Computed values

According to r2SCAN+rVV10, C₁₂H₈Br₂CoN₄ (Pnnm, #58) has an energy of formation of 0.02 eV per atom.
At the DFT-r2SCAN level, the Zr-Ir-Zn compound Zr₂Ir₂Zn (Immm, #71) shows an energy of formation of -0.79 eV per atom.
At the DFT-r2SCAN level, the La-Au-Al compound LaAu₂Al₅ (Immm, #71) shows an energy of formation of -0.56 eV per atom.
According to DFT-r2SCAN, hexagonal copper(I) phosphide has an energy of formation of -0.04 eV per atom. Measurements on Cu3P (P63cm) find a formation enthalpy of -129 kJ/mol (298 K, relative to white phosphorus).
At the DFT-r2SCAN level, La21Cr8Sn7C12 (R3m) shows an energy of formation of -0.52 eV per atom.
At the DFT-r2SCAN level, Cr2Ni9Cu (P4/mmm) shows an energy of formation of 0.03 eV per atom.
According to DFT-r2SCAN, calcium lanthanum oxide (CaLa₂O₄) (Fd3̄m, #227) has an energy of formation of -3.39 eV per atom.
At the DFT-r2SCAN level, YPt2Ag (I4/mmm) shows an energy of formation of -0.82 eV per atom.
According to DFT-r2SCAN, the Sc-Mg compound Sc₁₁Mg₁₃ (Cmmm, #65) has an energy of formation of -0.04 eV per atom.
According to DFT-r2SCAN, CdBO₃H (P2₁/c, #14) has an energy of formation of -1.82 eV per atom.
At the r2SCAN+U+rVV10 level, VCs₂Br₄Cl₂ (Fmmm, #69) shows an energy of formation of -1.57 eV per atom.
At the r2SCAN+rVV10 level, Au₄Cs₈HBr₃ (R3̄m, #166) shows an energy of formation of -0.89 eV per atom.